Simulation summary

Formula; Space group; System; Functional; Remark; Result
interstitial H in amorphous In-Ti oxide (In:Ti = 5:1); -; 155-atom sample no. 5, Fermi level at the conduction band minimum, against ½H2; HISS; "a learned potential made the glass; not checked against measurements"; "min. E_f over sites (charge state +1) -0.71 eV; formation energy at the energetically preferred site for net charge -1, taking only the hydride form for the -1 state 0.42 eV"
surface reaction Al(CH3)2* + RhCl3* ⟶ Al(CH3)2Cl* + RhCl2* on the Al/Rh-terminated RhAl(110) slab; -; -; harmonic transition-state theory on rev-vdW-DF2; "this method missed its lab check on barriers; close to its periodic image, so may depend on the cell's size; no saddle, as the path falls straight to the products"; "log10 k_fwd (s⁻¹ per site, unit coverages) at 200 °C 11.5; log10 k_fwd (s⁻¹ per site, unit coverages) at 300 °C 11.6; log10 k_fwd (s⁻¹ per site, unit coverages) at 400 °C 11.6; base-10 logarithm of the per-site reverse rate constant in s⁻¹ at 300 °C and unit coverages 3.8"
zinc-blende GaP; -; Mg(Ga)-V(P) associate, in the q = -2 charge state; r²SCAN; -; "mean Bader charge per atom for 4 Ga atoms lying 4.1 Å from the defect center 0.79 e; q_Bader(P) for one atom 4.4 Å from the defect center -0.80 e; mean Bader charge per atom for 2 P atoms lying 4.6 Å from the defect center -0.80 e"
borophosphosilicate glass (Si28B6P4O75, B:P:Si = 3:2:14); -; reaction P=O + H2 → P(H)-OH of one molecule with one P=O bond, at one 1.45 Å bond picked as typical, with the attacked P bonded to O at 1.45, O at 1.56, O at 1.56 and O at 1.58 Å, and the double bond's O to 1 P, in the product; r2SCAN+rVV10; the glass is a bond-switching model; "attacked P···double-bond O distance 1.60 Å; distance between the attacked P and the attacking H of the molecule 1.42 Å; attacking hydrogen–transferred hydrogen separation 2.96 Å; double-bond O···transferred H distance 0.97 Å"
amorphous In-Ga-Zn-O (In:Ga:Zn = 2:3:1); -; "O atom (bonded to 1 Ga and 2 Zn; 1.84 Å from the defect) at interstitial H (charge -1; as a hydroxyl; nearest metals Ga at 2.3 Å, In at 2.8 Å, In at 2.8 Å, In at 2.9 Å and Ga at 2.9 Å)"; HSE06 on r2SCAN geometries; "such values missed their lab check; a learned potential made the glass; metals trap two of the electrons, and in HSE06 such forms are almost never as stable as charge +1; includes a lasting rearrangement of the glass"; electric quadrupole coupling constant C_Q of the O-17 nucleus 5.07 MHz
α-cristobalite SiO2(101) surface with 2.4 OSi(CH3)3 and 2.4 OH groups per nm²; -; "N atom (in a molecule with no bond to the surface; bonded to H, N and C; donating an H bond to O) of intact adsorbed benzotriazole, θ = 0.61 nm⁻²"; HSE06 ΔSCF on r2SCAN+rVV10 geometries; "its lab check passed, but had no case like this; one of several forms of this termination"; EB(N 1s) (adsorbate-free surface E_vac = 0, calibrated to one experimental line) 406.07 eV
CHC(O)CHCO* → CC(O)CHCO* + H* on Rh(100); -; -; rev-vdW-DF2; this method missed its lab check; transition-state energy relative to the adsorbed reactant 0.68 eV
Au; Fm-3m; free-standing 0.71 nm thick (111) film, 3 atomic layers, with 6.8 O atoms/nm² adsorbed in an ordered layer on the top face; PBEsol on rescaled r2SCAN geometries; "this method missed its lab check on elements' work functions; partly reconstructed from the ideal cut"; electron work function W, mean of the top and bottom sides 5.74 eV
N2OSi2; -; knocked-on nitrogen atom, sinoite phase, lattice parameters c < b < a, knock-on atom bound to 3 Si, supercell of 200 atoms at 0 K, launched with 17.2 eV in the [-0.17 1 -0.64] direction, 54° from head-on toward a bonded neighbour, Si atom 1.0 Å ahead and 1.4 Å off the launch line, single run; r2SCAN molecular dynamics; -; "time to peak potential energy 51.4 fs; distance of the primary knock-on atom (PKA) from its initial position when the potential energy is highest 2.81 Å; shortest N-N interatomic distance in the supercell during the trajectory 1.41 Å; N–O distance of closest approach in the simulation cell 2.20 Å; N–Si distance of closest approach in the simulation cell 1.46 Å; shortest O-O interatomic distance in the supercell during the trajectory 2.75 Å"
a-In-Ga-O (cation ratio In:Ga = 1:2); -; "O atom (bonded to 2 In and 2 Ga; 2.85 Å from the defect) at interstitial H (charge -1; as H on metal; nearest metals Ga at 1.7 Å, Ga at 1.9 Å, In at 3.3 Å, Ga at 3.4 Å and Ga at 3.4 Å)"; HSE06 on r2SCAN geometries; "such values missed their lab check; a learned potential made the glass; usually not the lowest form at this charge"; electric quadrupole coupling constant C_Q of the O-17 nucleus -3.20 MHz
Mg-doped SiGe (F-43m, 7.3×10²⁰ cm⁻³, 3.12% of Ge sites substituted); -; ordered alloy supercell, periodic charge-neutral doping, pristine r2SCAN lattice constants, SOC not included; HSE06 on r2SCAN geometries; "not checked against measurements; a negative gap means that bands overlap; its carriers are neither clearly free nor bound"; calculated energy gap between the highest occupied and lowest unoccupied bands of the doped cell on the k-point mesh -0.326 eV
CH2C(O)CHCCH adsorbed on Al/Ir-terminated IrAl(110) precovered with 11.7 Al per nm²; -; 1.02 nm² cell; rev-vdW-DF2; the surface itself rearranges; "sum of net atomic Bader charges over the adsorbate -3.31 e; change in work function due to adsorption -0.44 eV; highest unscaled harmonic adsorbate frequency ω_max 3088 cm^-1"
Si-Si bond cleavage in SiH2(SiH3)-SiH3 (a cluster model of silicon) by HF2⁻ in aqueous solution; -; 1 M etchant, 6 more waters treated explicitly, associative channel; ωB97M-V/SMD//B3LYP-D4; "this method missed its lab check; no saddle was found, so a constrained structure stands in for it"; "ΔE_TS2 vs. isolated reactants, Si-Si scission + H transfer 79.5 kJ mol⁻¹; electronic energy of transition state 3, in which Si-F forms and one H is transferred, measured from the separated reactants 73.9 kJ mol⁻¹"
bare α-Al2O3 (0001) substrate; -; "surface Al atom (bonded to 3 O, and to Cl of the adsorbate; 0.4 Å above the adsorbate-free surface's top heavy atom) beside the adsorbed product of the step BCl3 → BCl2* + Cl*, θ = 0.73 nm⁻²"; HSE06 ΔSCF on r2SCAN+rVV10 geometries; "its lab check passed, but had no case like this; its calibration, in a metal, may not carry over; the product may have lower forms"; EB(Al 2p3/2) (adsorbate-free surface E_vac = 0, calibrated to one experimental line) 79.96 eV
amorphous In-Ga-Zn oxide (In:Ga:Zn = 5:1:3); -; O atom (bonded to 2 In and 2 Zn at 1.91 to 2.23 Å) (the higher in coupling of 2 such), defect-free, quenched sample 5; HSE06 on r2SCAN geometries; "such values missed their lab check; a learned potential made the glass"; electric quadrupole coupling constant C_Q of the O-17 nucleus 1.09 MHz
amorphous HfO2 with 6.7 OH per nm²; -; "surface Hf atom (bonded to 6 O, and to I of the adsorbate; 3.2 Å below the adsorbate-free surface's top heavy atom) beside reacted SiI4 (split into I3Si (on O) and I (on Hf)), coverage 0.84 per nm²"; r2SCAN ΔSCF on r2SCAN+rVV10 geometries; "its lab check passed, but had no case like this; one small patch, and a learned potential made the glass; its calibration, in a metal, may not carry over; other products may be lower; less sure for a transition metal in a compound"; EB(Hf 4f7/2) (adsorbate-free surface E_vac = 0, calibrated to one experimental line) 20.84 eV